Within HISS, Ru2Ni3Al5 in Cmmm, no. 65 is found to have a theoretical bandgap of 0.00 eV.
NdCuSi in P63/mmc, no. 194 was studied in hybrid DFT (HSE06), where its theoretical bandgap equals 0.00 eV.
The (11-20) surface plane of ordered Hf0.5Zr0.5As0.5P0.5 in P-6m2, no. 187 (3.7 Å film) was studied in hybrid DFT (HSE06), where its theoretical bandgap equals 0.00 eV.
Within DD-r²SCANH, BiSbSSe2 in Pm, no. 6 is found to have a theoretical bandgap of 0.82 eV.
Within WC, TiRh5 in Cmmm, no. 65 is found to have a theoretical bandgap of 0.00 eV.
Ru4Rh3Ni in P-6m2, no. 187 was studied in hybrid DFT (HSE06), where its theoretical bandgap equals 0.00 eV.
ordered SnSe0.75S0.25Te in Cm, no. 8 was studied in HSEsol, where its theoretical bandgap equals 0.00 eV.
The (100) surface plane of TaWN in P4/nmm, no. 129 (6.1 Å film) was studied in HSE12s, where its theoretical bandgap equals 0.00 eV.
Pt2ZnGa2 in P4/mbm, no. 127 was studied in r²SCAN+SOC, where its theoretical bandgap equals 0.00 eV.
The (010) surface plane of BaPtBi3 in Pmn21, no. 31 (19.6 Å film) was studied in r²SCAN+D3(BJ), where its theoretical bandgap equals 0.00 eV.
AlAsSiS in P3m1, no. 156 was studied in MS-PBEl, where its theoretical bandgap equals 1.60 eV.
ordered Si0.25Ge0.75S in C2, no. 5 was studied in evGW0@r²SCAN, where its theoretical bandgap equals 1.14 eV.
Within hybrid DFT (HSE06), ordered Cs1.5Rb0.5CdSnTe4 in P222, no. 16 is found to have a theoretical bandgap of 1.74 eV.
Within r²SCAN+D3(BJ), an ultrathin sheet of Sn3ZnO4 in Amm2, no. 38 (3 layers) is found to have a theoretical bandgap of 1.31 eV.
Within DFT (PBEsol), ordered YHf1.5Ti0.5Rh3 in I4mm, no. 107 is found to have a theoretical bandgap of 0.00 eV.
Within hybrid DFT (HSE06), the (101) surface plane of NbV5W4 in P4/mmm, no. 123 (12.0 Å film) is found to have a theoretical bandgap of 0.00 eV.